First-principles data

| crystal | symmetry | case | theory | remark | result | experiment |
|---|---|---|---|---|---|---|
| rhombohedral CBrAs | R3m, No. 160 | biaxially strained by -1.5% in the (0001) plane | HSE06+D3 | - | calculated bandgap energy 3.9 eV | - |
| hexagonal WNi7 | P-6m2, No. 187 | - | PBEsol | - | DOS within ~0.2 eV of EF 0.982 states/eV per atom | - |
| trigonal Pb3F4Br2 | P-3m1, No. 164 | - | r²SCAN | - | ΔHf -2.1 eV/atom | - |
| trigonal SrPb2Te3 | P-3m1, No. 164 | - | LDA | doubtful: it includes the strain energy of another functional's geometry | ΔHf -0.8 eV/atom | - |
| rhombohedral Na2BaBe2F8 | R-3m, No. 166 | - | PBEsol | doubtful | mh* (harmonic average over directions) 4.020 mₑ | - |
| hexagonal YPdGa | P-62m, No. 189 | biaxially strained by -0.8% in the (0001) plane | r²SCAN | - | direction-averaged in-plane stress σip (positive for tension) -1.207 GPa | - |
| tetragonal ScCrO4 | I4_1/amd, No. 141 | relaxed from the Fddd structure | PBEsol | - | ΔHf -2.6 eV/atom | - |
| monoclinic MnIrZn4 | C2/m, No. 12 | uniaxial strain ∥ [100]: +1.5%, transverse dimensions constant | r²SCAN | - | average nearest-neighbour interatomic distance 2.510 angstrom; smallest first-neighbour distance of manganese 2.683 angstrom; longest Mn bond length in the first coordination shell 2.814 angstrom | - |
| orthorhombic FeCo4Ga3 | Pmmm, No. 47 | - | PBEsol | - | average volume per atom 12 Å³ per atom | - |
| orthorhombic V3CP | Cmcm, No. 63 | - | PBEsol | - | average volume per atom 11 Å³ per atom | - |
| trigonal CsGeBiCl6 | P312, No. 149 | - | PBEsol | - | average volume per atom 36 Å³ per atom | - |
| orthorhombic Pb2CdSnTe4 | Cmme, No. 67 | - | PBEsol | doubtful: it relaxed to a cell whose proportions differ from the given one's by over 8% | calculated bandgap energy 0.0 eV | - |
| Ru5Ni2Si2Ge2 | P3m1 | - | r²SCAN | doubtful: it includes the strain energy of another functional's geometry | ΔHf -0.2 eV/atom | - |
| Sc2Ir | I4/mcm | - | r²SCAN | - | density ρ 7.737 g/cc; average nearest-neighbour interatomic distance 2.779 angstrom; a 6.431 angstrom; unit cell dimension c 5.856 angstrom; average nearest-neighbor distance at the 15-coordinate Sc site 3.270 angstrom | - |
| C11b NbSi2 | I4/mmm | - | HSE06 | - | calculated bandgap energy 0.0 eV | NbSi2 (P6222): band gap = 0 eV (a metal, no gap) |
| tetragonal KAlSe2 | I4/mcm, No. 140 | biaxially strained by -1.2% in the (001) plane | HSE06+BSE | - | median of the optical transition energies 5.919 eV | - |